Relaxed structures from a DFT study of these cases:
- N on O's site with added H near the interface of amorphous SiO2 on β-Ga2O3(-201)
- N on O's site near the interface of amorphous SiO2 on β-Ga2O3(-201)

They can include metastable forms and reference structures, such as a clean host or a free molecule. Learned potentials proposed many of the starting structures, and made any amorphous part.

A periodic cell (Ga60HNO155Si33, charge +1, net moment 1 μB), relaxed in r2SCAN:
250
Lattice="10.5862 0 0 0.3246 10.5813 0 0 0 27.0751" pbc="T T T"
Ga 4.126 6.819 0.293
Ga 8.015 0.585 0.366
Ga 10.288 2.885 0.616
Ga 1.784 4.755 0.671
O 9.801 1.105 0.836
O 3.537 5.154 0.852
O 5.85 7.159 0.898
O 8.076 9.385 0.891
O 8.993 6.53 1.048
O 1.443 3.029 1.128
O 2.085 0.328 1.224
Ga 6.404 8.826 1.299
O 10.784 8.879 1.259
O 6.967 1.625 1.418
O 3.069 7.985 1.377
O 4.138 2.367 1.478
O 6.321 4.463 1.454
O 5.164 10.099 1.515
O 9.102 3.848 1.573
O 0.864 5.963 1.687
Ga 4.584 4.076 2.211
Ga 0.174 0.077 2.263
Ga 5.341 1.201 2.334
Ga 7.468 3.227 2.291
Ga 6.618 6.093 2.319
Ga 9.064 8.45 2.262
Ga 2.495 2.084 2.403
Ga 1.509 7.533 2.407
Ga 3.554 9.595 2.394
Ga 9.721 5.452 2.522
O 7.229 7.986 2.972
O 0.813 1.514 3.317
O 1.747 9.292 3.307
O 9.548 10.049 3.256
O 3.011 3.659 3.413
O 7.987 5.306 3.449
O 5.115 5.66 3.386
O 10.075 7.279 3.413
O 3.513 0.725 3.46
O 5.806 2.862 3.458
O 6.379 0.093 3.648
O 8.543 2.281 3.654
O 0.152 4.384 3.741
O 4.555 8.537 3.69
O 2.338 6.533 3.799
Ga 8.052 0.604 4.148
Ga 10.242 2.683 4.17
Ga 1.872 4.806 4.221
Ga 4.076 6.855 4.24
Ga 6.228 9.025 4.245
Ga 1.603 9.372 5.178
Ga 3.465 0.905 5.296
Ga 5.631 3.065 5.263
Ga 7.809 5.204 5.288
Ga 9.978 7.295 5.273
O 5.13 1.394 5.895
O 7.313 3.539 5.886
O 9.494 5.639 5.905
O 1.063 7.756 5.883
O 3.24 9.824 5.884
O 0.434 10.579 5.923
O 7.924 0.717 6.04
O 6.63 6.402 6.034
O 8.767 8.491 5.988
O 2.316 2.106 6.099
O 10.118 2.799 6.055
O 4.471 4.223 6.101
O 1.709 4.883 6.098
O 3.898 6.996 6.091
O 6.058 9.154 6.082
Ga 9.44 10.026 6.941
Ga 0.727 1.528 6.966
Ga 2.13 6.603 7.042
Ga 6.131 0.355 7.132
Ga 8.339 2.443 7.096
Ga 2.928 3.644 7.136
Ga 10.534 4.532 7.106
Ga 5.098 5.766 7.09
Ga 7.244 7.918 7.11
Ga 4.317 8.768 7.075
O 9.622 1.115 8.002
O 3.301 5.385 8.125
O 0.575 6.085 8.139
O 5.5 7.537 8.092
O 2.804 8.097 8.106
O 7.655 9.694 8.087
O 4.856 10.345 8.128
O 6.819 1.866 8.196
O 1.118 3.29 8.154
O 8.978 3.941 8.169
O 6.12 4.715 8.337
O 8.288 6.835 8.307
O 10.46 8.989 8.268
O 1.632 0.473 8.397
O 3.937 2.593 8.419
Ga 9.976 7.291 8.838
Ga 1.655 9.245 8.797
Ga 7.804 5.161 8.895
Ga 3.378 0.929 9.001
Ga 5.623 3.055 8.973
Ga 10.224 0.56 9.641
Ga 5.287 7.709 9.944
Ga 7.437 9.944 9.946
Ga 0.898 3.464 10.009
Ga 3.119 5.563 9.971
H 8.148 2.274 10.245
O 6.982 8.204 10.422
O 4.805 6.015 10.491
O 1.126 9.697 10.535
O 9.132 10.375 10.518
O 2.585 3.925 10.621
O 0.324 1.864 10.711
O 2.025 6.88 10.738
O 9.839 7.387 10.697
O 4.146 8.937 10.664
O 5.939 0.435 10.849
O 3.097 1.17 10.813
O 5.669 3.274 10.84
O 7.653 5.319 10.758
O 10.363 4.678 10.878
N 8.168 2.506 11.238
Ga 7.945 7.099 11.595
Ga 0.51 6.232 11.691
Ga 10.186 9.171 11.677
Ga 5.72 4.962 11.837
Ga 2.773 8.312 11.826
Ga 8.79 4.247 11.935
Ga 4.652 10.468 11.943
Ga 1.482 0.744 12.009
Ga 3.475 2.846 12.034
Ga 6.345 1.888 12.124
O 8.624 8.662 12.518
O 6.367 6.512 12.64
O 10.38 0.169 12.703
O 2.902 9.972 12.67
Ga 9.097 1.421 12.767
O 4.665 1.603 12.822
O 4.166 4.439 12.838
O 0.726 7.913 12.823
O 8.959 5.979 12.938
O 1.904 2.335 12.994
O 1.413 5.183 13.003
O 3.68 7.255 13.05
O 6.861 3.699 13.216
O 5.671 9.395 13.195
O 7.473 0.772 13.339
O 9.652 3.114 13.273
Ga 7.45 9.548 13.578
Ga 0.78 3.58 13.744
Ga 3.08 5.679 13.676
Ga 5.409 7.65 13.78
Si 8.384 6.592 14.421
Si 0.546 7.919 14.472
O 7.348 7.868 14.556
Si 6.934 3.882 14.865
O 9.755 7.258 15.019
O 0.857 9.41 14.954
O 1.64 6.875 15.055
O 7.765 5.27 15.156
O 0.658 4.24 15.441
O 4.788 7.234 15.433
O 7.615 2.562 15.53
O 9.195 0.365 15.635
O 5.452 4.001 15.551
O 3.085 5.154 15.661
Si 1.445 5.523 15.969
Si 0.434 10.453 16.115
O 1.078 1.169 16.306
Si 8.06 1.272 16.4
O 3.172 2.795 16.425
Si 4.121 4.094 16.442
Si 4.807 8.044 16.791
O 3.859 9.387 16.85
O 6.799 0.372 16.892
O 6.335 8.497 17.16
Si 2.056 2.018 17.311
O 0.897 5.977 17.384
O 0.482 9.548 17.44
O 8.874 1.728 17.709
O 4.394 4.579 17.963
O 4.188 7.153 18.012
Si 6.706 9.815 18.013
O 2.958 1.068 18.227
O 8.068 4.154 18.171
O 1.244 2.984 18.331
Si 3.763 10.127 18.306
O 9.083 6.453 18.696
Si 4.812 5.915 18.828
O 6.415 6.118 18.782
Si 10.702 6.299 18.776
O 5.317 10.154 18.836
Si 8.411 2.738 18.864
Si 0.958 9.222 18.955
O 7.959 9.554 19.015
Si 7.849 5.476 19.089
O 2.548 9.447 19.16
O 0.698 7.679 19.324
O 7.036 2.209 19.548
Si 0.572 3.468 19.741
O 0.478 5.08 19.751
O 10.518 10.132 19.834
O 9.67 2.841 19.868
O 4.265 5.909 20.346
Si 8.971 9.818 20.266
O 7.845 4.991 20.63
Si 6.909 1.572 21.046
O 8.07 0.468 21.114
O 1.374 3.082 21.064
O 5.455 0.906 21.263
O 9.079 8.568 21.296
O 3.289 10.309 21.718
Si 7.266 4.366 22.016
Si 4.361 5.605 21.953
O 7.297 2.749 22.076
Si 4.113 0.838 22.161
O 3.515 2.319 22.19
O 5.703 4.735 22.179
Si 2.308 3.359 22.351
O 2.997 4.82 22.362
O 0.873 8.805 22.523
Si 9.812 8.668 22.747
Si 2.148 9.794 22.815
O 4.502 6.9 22.921
O 8.252 4.933 23.154
O 1.169 0.595 23.309
O 9.269 10.017 23.484
O 9.317 7.357 23.564
O 4.553 0.516 23.682
O 1.44 3.113 23.726
O 3.054 9.205 24.015
Si 8.264 6.232 24.116
O 6.731 6.66 24.249
Si 0.902 1.735 24.396
Si 5.216 7.189 24.38
Si 4.395 9.905 24.64
O 5.512 8.768 24.678
O 9.909 1.613 24.753
Si 8.989 0.245 24.879
O 8.722 5.799 25.591
O 4.281 6.653 25.573
O 7.669 0.709 25.657
O 1.647 1.439 25.826
O 9.932 9.697 25.896
O 4.077 10.498 26.117
O 0.248 7.222 26.298
O 1.812 9.375 26.331
Si 2.256 0.178 26.66
O 0.141 4.625 26.696
Si 9.798 6.033 26.744
Si 0.379 8.776 26.676

A periodic cell (Ga60HNO155Si33), relaxed in r2SCAN:
250
Lattice="10.5862 0 0 0.3246 10.5813 0 0 0 27.0751" pbc="T T T"
Ga 4.121 6.818 0.301
Ga 8.009 0.575 0.375
Ga 10.28 2.875 0.628
Ga 1.779 4.745 0.674
O 9.798 1.092 0.833
O 3.534 5.144 0.833
O 5.848 7.151 0.897
O 8.069 9.374 0.888
O 8.988 6.522 1.047
O 1.442 3.014 1.115
O 2.082 0.319 1.223
Ga 6.398 8.817 1.317
O 10.778 8.873 1.257
O 6.955 1.619 1.413
O 6.316 4.449 1.449
O 3.058 7.979 1.374
O 4.133 2.354 1.475
O 5.156 10.09 1.514
O 9.088 3.843 1.565
O 0.853 5.959 1.674
Ga 4.58 4.062 2.211
Ga 0.167 0.064 2.272
Ga 5.334 1.19 2.343
Ga 7.461 3.216 2.301
Ga 6.614 6.078 2.318
Ga 9.058 8.438 2.266
Ga 2.49 2.072 2.403
Ga 1.502 7.52 2.415
Ga 3.55 9.584 2.406
Ga 9.712 5.441 2.529
O 7.227 7.971 2.97
O 0.806 1.506 3.309
O 1.738 9.28 3.307
O 9.54 10.036 3.254
O 3.003 3.651 3.398
O 7.977 5.286 3.449
O 5.105 5.647 3.371
O 10.069 7.264 3.411
O 3.507 0.713 3.459
O 5.799 2.848 3.459
O 6.385 0.069 3.634
O 8.546 2.258 3.64
O 0.154 4.361 3.722
O 4.562 8.514 3.675
O 2.342 6.508 3.782
Ga 8.049 0.589 4.166
Ga 10.237 2.667 4.185
Ga 1.867 4.789 4.228
Ga 4.075 6.838 4.245
Ga 6.228 9.009 4.255
Ga 1.583 9.358 5.187
Ga 3.448 0.887 5.303
Ga 5.619 3.046 5.273
Ga 7.796 5.184 5.298
Ga 9.962 7.279 5.279
O 5.124 1.365 5.872
O 7.308 3.513 5.873
O 9.49 5.612 5.886
O 1.058 7.726 5.858
O 3.231 9.797 5.862
O 0.41 10.566 5.917
O 7.912 0.705 6.046
O 6.611 6.383 6.023
O 8.744 8.476 5.971
O 2.287 2.091 6.079
O 10.102 2.783 6.057
O 4.452 4.208 6.09
O 1.697 4.865 6.093
O 3.889 6.975 6.084
O 6.044 9.133 6.079
Ga 0.71 1.512 6.979
Ga 2.116 6.58 7.043
Ga 9.418 10.006 6.958
Ga 6.107 0.345 7.147
Ga 8.311 2.426 7.125
Ga 2.908 3.623 7.141
Ga 10.514 4.511 7.117
Ga 5.083 5.745 7.103
Ga 7.229 7.894 7.116
Ga 4.304 8.746 7.073
O 9.611 1.096 8.013
O 3.293 5.369 8.118
O 0.559 6.063 8.128
O 5.488 7.519 8.088
O 2.788 8.076 8.084
O 7.647 9.673 8.071
O 4.833 10.325 8.103
O 6.773 1.864 8.187
O 1.1 3.273 8.152
O 8.956 3.928 8.166
O 10.454 8.938 8.229
O 6.11 4.686 8.331
O 8.279 6.792 8.29
O 1.622 0.436 8.38
O 3.914 2.553 8.379
Ga 9.958 7.262 8.848
Ga 1.634 9.209 8.794
Ga 7.783 5.133 8.931
Ga 3.363 0.899 9.006
Ga 5.572 3.047 9.006
Ga 10.243 0.559 9.662
Ga 7.452 9.905 9.944
Ga 0.888 3.465 10.027
Ga 3.11 5.566 9.976
Ga 5.278 7.707 9.954
H 8.257 2.205 10.367
O 6.992 8.165 10.391
O 4.792 6.022 10.489
O 1.143 9.629 10.53
O 9.163 10.3 10.466
O 2.57 3.937 10.611
O 4.127 8.939 10.64
O 0.426 1.826 10.689
O 1.998 6.867 10.734
O 9.822 7.351 10.696
O 5.931 0.398 10.789
O 3.138 1.162 10.807
O 5.432 3.293 10.847
O 7.613 5.281 10.781
O 10.319 4.64 10.896
N 8.135 2.425 11.347
Ga 7.938 7.077 11.608
Ga 0.476 6.2 11.69
Ga 10.19 9.167 11.686
Ga 2.737 8.341 11.797
Ga 5.714 4.963 11.852
Ga 4.668 10.48 11.938
Ga 1.509 0.785 12.041
Ga 6.402 1.872 12.011
Ga 3.576 2.859 11.973
Ga 8.725 4.16 11.998
O 8.614 8.655 12.498
O 6.342 6.542 12.624
O 10.395 0.175 12.675
Ga 9.099 1.441 12.699
O 2.914 9.989 12.666
O 4.744 1.601 12.8
O 0.724 7.92 12.821
O 4.164 4.462 12.87
O 1.975 2.368 12.983
O 1.395 5.2 13.014
O 8.946 5.983 12.954
O 3.654 7.29 13.039
O 6.883 3.817 13.238
O 5.682 9.399 13.171
O 9.687 3.108 13.349
O 7.505 0.753 13.395
Ga 3.067 5.704 13.646
Ga 7.464 9.561 13.58
Ga 0.808 3.573 13.748
Ga 5.392 7.673 13.756
Si 8.396 6.618 14.43
Si 0.558 7.938 14.468
O 7.351 7.886 14.558
Si 6.957 3.939 14.876
O 9.765 7.294 15.025
O 0.881 9.428 14.956
O 1.648 6.894 15.059
O 7.793 5.316 15.215
O 4.789 7.281 15.424
O 7.626 2.607 15.538
O 0.715 4.238 15.46
O 5.479 4.043 15.58
O 9.218 0.381 15.659
O 3.112 5.196 15.688
Si 1.472 5.54 15.972
Si 0.456 10.474 16.111
O 1.105 1.188 16.31
Si 8.072 1.304 16.377
O 3.201 2.822 16.448
Si 4.141 4.13 16.451
Si 4.816 8.08 16.783
O 6.811 0.407 16.889
O 3.871 9.425 16.855
O 6.343 8.528 17.165
Si 2.072 2.047 17.313
O 0.909 6.002 17.386
O 0.514 9.57 17.443
O 8.871 1.759 17.706
O 4.411 4.609 17.982
O 4.202 7.188 18.011
Si 6.719 9.852 18.003
O 2.958 1.095 18.249
O 8.054 4.185 18.177
O 1.25 3.006 18.337
Si 3.777 10.159 18.311
O 9.095 6.477 18.703
Si 4.821 5.952 18.828
O 6.424 6.164 18.808
Si 10.716 6.322 18.771
O 5.334 10.193 18.838
Si 8.405 2.764 18.855
Si 0.981 9.242 18.954
O 7.971 9.585 19.012
Si 7.855 5.508 19.093
O 2.57 9.464 19.171
O 0.712 7.701 19.33
O 7.035 2.231 19.554
Si 0.57 3.492 19.737
O 0.485 5.105 19.754
O 10.537 10.149 19.837
O 9.664 2.873 19.863
O 4.265 5.944 20.348
Si 8.987 9.842 20.257
O 7.856 5.02 20.636
Si 6.923 1.589 21.047
O 8.092 0.493 21.112
O 1.357 3.103 21.072
O 5.477 0.909 21.286
O 9.084 8.591 21.29
O 3.304 10.314 21.719
Si 4.364 5.622 21.947
Si 7.272 4.385 22.012
O 7.304 2.768 22.079
Si 4.12 0.852 22.159
O 3.517 2.332 22.155
O 5.707 4.75 22.172
Si 2.311 3.369 22.343
O 3.004 4.829 22.359
O 0.878 8.813 22.52
Si 9.815 8.683 22.741
Si 2.153 9.804 22.808
O 4.503 6.911 22.922
O 8.253 4.947 23.158
O 1.171 0.608 23.291
O 9.276 10.032 23.482
O 9.316 7.372 23.557
O 4.529 0.553 23.696
O 1.461 3.115 23.729
O 3.053 9.217 24.014
Si 8.268 6.246 24.118
O 6.734 6.673 24.254
Si 0.916 1.736 24.395
Si 5.221 7.208 24.377
O 5.522 8.791 24.641
Si 4.394 9.918 24.637
O 9.925 1.614 24.76
Si 9 0.248 24.885
O 8.728 5.809 25.589
O 4.286 6.687 25.575
O 7.679 0.714 25.66
O 1.67 1.426 25.814
O 9.935 9.688 25.889
O 4.084 10.48 26.125
O 0.249 7.216 26.297
O 1.811 9.369 26.327
Si 2.26 0.166 26.664
O 10.723 4.617 26.693
Si 0.379 8.769 26.679
Si 9.801 6.027 26.751

A periodic cell (Ga60HNO155Si33, charge +2), relaxed in r2SCAN:
250
Lattice="10.5862 0 0 0.3246 10.5813 0 0 0 27.0751" pbc="T T T"
Ga 4.122 6.801 0.298
Ga 8.008 0.576 0.361
Ga 10.287 2.876 0.596
Ga 1.776 4.751 0.665
O 9.788 1.102 0.845
O 3.532 5.138 0.872
O 5.846 7.142 0.899
O 8.071 9.38 0.897
O 8.988 6.522 1.048
O 1.435 3.03 1.143
O 2.079 0.342 1.22
Ga 6.397 8.815 1.28
O 10.78 8.878 1.255
O 6.953 1.624 1.411
O 3.062 7.975 1.363
O 4.138 2.366 1.504
O 6.314 4.453 1.478
O 5.157 10.093 1.493
O 9.096 3.838 1.56
O 0.858 5.96 1.68
Ga 4.562 4.092 2.239
Ga 0.161 0.067 2.262
Ga 5.347 1.171 2.347
Ga 7.48 3.21 2.302
Ga 6.628 6.104 2.332
Ga 9.061 8.439 2.259
Ga 2.464 2.065 2.412
Ga 1.499 7.531 2.401
Ga 3.546 9.585 2.374
Ga 9.72 5.442 2.519
O 7.225 7.971 2.968
O 0.805 1.497 3.328
O 1.748 9.286 3.299
O 9.546 10.032 3.262
O 3.523 0.725 3.447
O 3.011 3.639 3.421
O 7.981 5.278 3.446
O 5.116 5.652 3.385
O 10.069 7.266 3.41
O 5.798 2.855 3.456
O 6.385 0.078 3.64
O 8.541 2.261 3.65
O 0.152 4.366 3.728
O 4.556 8.528 3.669
O 2.34 6.515 3.779
Ga 8.058 0.582 4.166
Ga 10.237 2.672 4.182
Ga 1.864 4.797 4.222
Ga 4.07 6.854 4.237
Ga 6.225 9.011 4.244
Ga 1.594 9.367 5.175
Ga 3.458 0.897 5.293
Ga 5.627 3.054 5.276
Ga 7.807 5.19 5.294
Ga 9.974 7.287 5.274
O 5.129 1.377 5.878
O 7.312 3.522 5.878
O 9.495 5.625 5.894
O 1.067 7.74 5.865
O 3.239 9.812 5.867
O 0.424 10.57 5.924
O 7.919 0.71 6.047
O 6.624 6.388 6.029
O 8.762 8.482 5.986
O 2.302 2.094 6.09
O 10.107 2.79 6.059
O 4.461 4.215 6.092
O 1.706 4.873 6.093
O 3.899 6.986 6.081
O 6.056 9.142 6.076
Ga 0.716 1.518 6.97
Ga 2.125 6.592 7.038
Ga 9.434 10.013 6.956
Ga 6.125 0.348 7.135
Ga 8.327 2.434 7.118
Ga 2.914 3.634 7.135
Ga 10.522 4.522 7.113
Ga 5.093 5.756 7.094
Ga 7.243 7.903 7.11
Ga 4.316 8.755 7.064
O 9.62 1.106 8.014
O 3.305 5.379 8.118
O 0.57 6.073 8.132
O 5.501 7.531 8.088
O 2.808 8.083 8.091
O 7.657 9.686 8.079
O 4.848 10.333 8.114
O 6.79 1.867 8.195
O 1.109 3.281 8.151
O 8.966 3.936 8.17
O 6.11 4.7 8.338
O 8.282 6.813 8.308
O 10.462 8.963 8.26
O 1.619 0.447 8.405
O 3.92 2.572 8.392
Ga 9.969 7.272 8.846
Ga 1.652 9.209 8.801
Ga 7.791 5.144 8.918
Ga 3.369 0.913 8.991
Ga 5.59 3.052 8.991
Ga 10.268 0.551 9.647
Ga 5.298 7.718 9.944
Ga 7.472 9.933 9.941
Ga 0.899 3.471 10.012
Ga 3.126 5.576 9.968
H 8.261 2.226 10.334
O 6.998 8.2 10.412
O 4.815 6.026 10.491
O 1.166 9.631 10.549
O 9.176 10.335 10.494
O 2.586 3.94 10.607
O 0.425 1.834 10.698
O 2.013 6.875 10.722
O 9.832 7.362 10.703
O 4.146 8.943 10.658
O 5.943 0.436 10.799
O 3.152 1.17 10.812
O 7.621 5.294 10.777
O 5.482 3.295 10.851
O 10.341 4.655 10.886
N 8.16 2.457 11.317
Ga 7.961 7.095 11.595
Ga 0.504 6.211 11.691
Ga 10.206 9.17 11.694
Ga 2.733 8.337 11.797
Ga 5.729 4.97 11.863
Ga 4.684 10.462 11.92
Ga 3.545 2.895 11.987
Ga 8.76 4.199 11.972
Ga 1.507 0.79 12.056
Ga 6.41 1.915 12.051
O 8.63 8.664 12.517
O 6.351 6.564 12.621
O 10.405 0.18 12.693
Ga 9.111 1.44 12.719
O 2.93 9.998 12.662
O 4.725 1.613 12.787
O 0.738 7.918 12.823
O 4.165 4.482 12.867
O 8.943 5.979 12.943
O 1.973 2.373 12.988
O 1.417 5.194 13.003
O 3.659 7.291 13.031
O 6.862 3.769 13.224
O 5.691 9.415 13.18
O 7.496 0.767 13.346
O 9.69 3.116 13.316
Ga 7.472 9.566 13.591
Ga 3.069 5.722 13.701
Ga 0.814 3.587 13.761
Ga 5.383 7.687 13.765
Si 8.399 6.597 14.431
Si 0.561 7.929 14.476
O 7.349 7.872 14.548
Si 6.941 3.907 14.877
O 9.763 7.277 15.018
O 0.876 9.418 14.956
O 1.65 6.875 15.053
O 7.778 5.291 15.183
O 4.776 7.258 15.413
O 7.621 2.575 15.515
O 0.689 4.246 15.458
O 9.207 0.367 15.637
O 5.463 4.024 15.565
O 3.102 5.179 15.692
Si 1.461 5.533 15.994
Si 0.445 10.463 16.119
O 1.094 1.176 16.304
Si 8.073 1.287 16.387
O 3.188 2.805 16.423
Si 4.134 4.106 16.46
Si 4.803 8.056 16.784
O 3.852 9.394 16.848
O 6.81 0.386 16.88
O 6.337 8.51 17.13
Si 2.07 2.029 17.308
O 0.899 6.004 17.396
O 0.493 9.556 17.444
O 8.888 1.752 17.693
O 4.407 4.584 17.983
O 4.2 7.157 18.005
Si 6.715 9.824 17.993
O 2.975 1.081 18.226
O 8.089 4.178 18.175
O 1.259 2.999 18.325
Si 3.767 10.137 18.304
O 9.098 6.47 18.725
Si 4.824 5.928 18.836
O 6.426 6.137 18.792
Si 10.716 6.312 18.798
O 5.327 10.15 18.822
Si 8.432 2.756 18.857
Si 0.96 9.237 18.964
O 7.966 9.55 18.993
Si 7.859 5.491 19.1
O 2.551 9.468 19.166
O 0.714 7.694 19.344
O 7.053 2.223 19.531
Si 0.595 3.473 19.741
O 0.502 5.086 19.763
O 10.508 10.142 19.837
O 9.69 2.849 19.866
Si 8.959 9.818 20.257
O 4.27 5.932 20.354
O 7.843 4.998 20.639
Si 6.893 1.586 21.022
O 8.024 0.452 21.108
O 1.417 3.067 21.051
O 5.41 0.97 21.212
O 9.071 8.568 21.287
O 3.263 10.342 21.722
Si 7.258 4.366 22.016
Si 4.356 5.612 21.957
O 7.287 2.749 22.068
Si 4.112 0.843 22.163
O 5.696 4.742 22.189
O 3.501 2.311 22.328
Si 2.296 3.365 22.372
O 2.992 4.824 22.366
O 0.86 8.821 22.524
Si 9.801 8.668 22.737
Si 2.131 9.813 22.816
O 4.497 6.902 22.942
O 8.236 4.929 23.164
O 1.151 0.602 23.345
O 9.243 10.011 23.481
O 4.643 0.423 23.635
O 9.315 7.355 23.559
O 1.377 3.141 23.722
O 3.048 9.212 24.007
Si 8.263 6.234 24.111
O 6.733 6.684 24.259
Si 0.85 1.762 24.397
Si 5.204 7.161 24.403
Si 4.384 9.903 24.642
O 9.856 1.625 24.744
O 5.45 8.726 24.813
Si 8.96 0.242 24.869
O 8.718 5.801 25.59
O 4.276 6.57 25.583
O 7.638 0.688 25.66
O 1.57 1.481 25.85
O 9.923 9.708 25.896
O 3.717 0.006 26.078
O 0.246 7.226 26.299
O 1.806 9.394 26.329
Si 2.221 0.216 26.646
O 10.725 4.622 26.692
Si 9.796 6.034 26.738
Si 0.374 8.783 26.668
